HSE06-D3(BJ)//r²SCAN+rVV10 gives the reaction O-Al(OMe)2* + H2O → O-Al(OH)(OMe)* + MeOH (co-reactant's ligand exchange; following O-H* + Al(OMe)3 → O-Al(OMe)2* + MeOH; the grafted Al is bonded to one O and two OH of the surface) on hydroxylated α-Al2O3(0001), with 15.3 bridging OH per nm² (1.37 nm² cell) a theoretical gap between the highest occupied and lowest unoccupied levels of the unreacted thin slab (surface states included) of 5.63 eV, a highest occupied level of the slab relative to the vacuum level before the reaction of -6.50 eV, a lowest unoccupied orbital energy of the unreacted slab on the vacuum scale of -0.87 eV, a theoretical E_LUMO − E_HOMO of the thin slab in the TS configuration (surface states counted) of 5.53 eV, a theoretical thin-slab Eg including surface states after reaction and desorption of any gaseous byproduct of 5.61 eV and a vacuum-referenced highest occupied level of the reacted slab once any volatile product has desorbed of -6.47 eV.
HSE06-D3(BJ)//r²SCAN+rVV10 predicts that the reaction Sn-O-H* + ZrCl4 → Sn-O-ZrCl3* + HCl (next cycle's ligand exchange; following O-H* + SnCl4 → O-SnCl3* + HCl and then O-SnCl3* + H2O → O-SnCl2(OH)* + HCl and then O-SnCl2(OH)* + H2O → O-SnCl(OH)2* + HCl and then O-SnCl(OH)2* + H2O → O-Sn(OH)3* + HCl; the grafted Sn is bonded to one O and one OH of the surface) on α-cristobalite SiO2(101) with 4.9 single silanols per nm² (1.63 nm² cell) (remark: the starting surface has a lower form) has a theoretical gap between the highest occupied and lowest unoccupied levels of the unreacted thin slab (surface states included) of 6.18 eV, a highest occupied level of the slab relative to the vacuum level before the reaction of -8.82 eV, a lowest unoccupied orbital energy of the unreacted slab on the vacuum scale of -2.64 eV, a theoretical E_LUMO − E_HOMO of the thin slab in the TS configuration (surface states counted) of 5.32 eV, a theoretical thin-slab Eg including surface states after reaction and desorption of any gaseous byproduct of 5.39 eV and a vacuum-referenced highest occupied level of the reacted slab once any volatile product has desorbed of -8.78 eV.
r²SCAN+rVV10 predicts that the reaction Si-H* + Al(acac)3 → Si-Al(acac)2* + Hacac (ligand exchange on a hydrogen-ended surface) on Si(100)-(2×1), with one H on each dimer atom (1.18 nm² cell) (remark: crowded by its periodic images; its k-points omit Γ, so the gap may be too wide) has a theoretical E_LUMO − E_HOMO of the thin slab in the TS configuration (surface states counted) of 1.54 eV.
HSE06-D3(BJ)//r²SCAN+rVV10 gives the reaction GaCH3(g) + H* → GaH(CH3)* (insertion in a surface bond) at a surface Ge atom next to Ge on H:Si(001)-2×1 (cell area 2.36 nm²) (remark: its k-points omit Γ, so the gap may be too wide) a theoretical gap between the highest occupied and lowest unoccupied levels of the unreacted thin slab (surface states included) of 2.42 eV, a highest occupied level of the slab relative to the vacuum level before the reaction of -5.61 eV, a lowest unoccupied orbital energy of the unreacted slab on the vacuum scale of -3.19 eV, a theoretical E_LUMO − E_HOMO of the thin slab in the TS configuration (surface states counted) of 1.23 eV and a theoretical band gap Eg of the thin slab with its surface states in the product-adsorbed configuration of 2.42 eV.
HSE06-D3(BJ)//r²SCAN+rVV10 predicts that the etch step (*Ge)3GeF + H(g) → (*Ge)2GeHF + *Ge• (H• breaking the Ge-Ge back bond) on fluorine-terminated germanium (111) with one Ge-F bond per top-layer atom (cell area 1.25 nm²) (remark: a structure isn't fully relaxed; its k-points omit Γ, so the gap may be too wide) has a theoretical gap between the highest occupied and lowest unoccupied levels of the thin slab before reaction, including surface states of 1.72 eV, a highest occupied level of the slab relative to the vacuum level before reaction of -7.72 eV and a slab conduction band minimum (CBM) including surface states, relative to vacuum, before reaction of -6.00 eV.
HSE06-D3(BJ)//r²SCAN+rVV10 gives the reaction N-H* + InCp → N-In* + CpH (first ligand exchange) on β-Si3N4(0001) with 6.0 NH2 and 6.0 NH per nm² (1.50 nm² cell) a theoretical gap between the highest occupied and lowest unoccupied levels of the unreacted thin slab (surface states included) of 4.14 eV, a highest occupied level of the slab relative to the vacuum level before the reaction of -4.87 eV, a lowest unoccupied orbital energy of the unreacted slab on the vacuum scale of -0.73 eV, a theoretical thin-slab Eg including surface states after reaction and desorption of any gaseous byproduct of 3.88 eV, a vacuum-referenced highest occupied level of the reacted slab once any volatile product has desorbed of -5.08 eV and a slab ε_LUMO referenced to the vacuum level (after the step, any evolved gas removed) of -1.19 eV.
r²SCAN+rVV10 gives the etch step (*N)(*O)2Si(NH2) + HCl(g) → (*N)(*O)2SiCl + NH3(g) (HCl replacing NH2) on amorphous Si2N2O surface with 1.7 NH2/nm², 3.4 OH/nm² and 3.4 NH/nm² (at the Si atom initially bonded to two O (1.63, 1.64 Å) and two N (1.71, 1.72 Å), 1.71 Å bond cleaved, 1.18 nm² surface cell) (remark: its edge-sharing tetrahedra may be unusually reactive; one patch of a glass that a learned potential made; one site of one small amorphous model; the surface is metastable, as it has a lower form) a theoretical band gap Eg of the thin slab after reaction (surface states included, any gas-phase product removed) of 4.48 eV.
HSE06-D3(BJ)//r²SCAN+rVV10 gives the reaction AlMe3 → AlMe2* + Me* (dissociative adsorption) on bare GaN(10-10) (cell area 0.99 nm²) a theoretical gap between the highest occupied and lowest unoccupied levels of the unreacted thin slab (surface states included) of 2.82 eV, a highest occupied level of the slab relative to the vacuum level before the reaction of -6.30 eV, a lowest unoccupied orbital energy of the unreacted slab on the vacuum scale of -3.49 eV and a theoretical band gap Eg of the thin slab with its surface states in the product-adsorbed configuration of 2.89 eV.
HSE06-D3(BJ)//r²SCAN+rVV10 predicts that the reaction MgCp2 → Mg(C5H5)* + C5H5* (dissociative adsorption) on m-HfO2(-111) surface, adsorbate-free (cell area 1.31 nm²) has a theoretical gap between the highest occupied and lowest unoccupied levels of the unreacted thin slab (surface states included) of 5.62 eV, a highest occupied level of the slab relative to the vacuum level before the reaction of -7.55 eV, a lowest unoccupied orbital energy of the unreacted slab on the vacuum scale of -1.94 eV and a theoretical band gap Eg of the thin slab with its surface states in the product-adsorbed configuration of 3.95 eV.